First-principles data

formula, symmetry, system, method, remark, total energy minus that of the R3 configuration in which 50% of pairs are unlike [meV/atom]
Sc3BiO6, R-3, R3 order with 12% unlike pairs, LAK, doubtful: it includes the strain energy of another functional's geometry, 18.87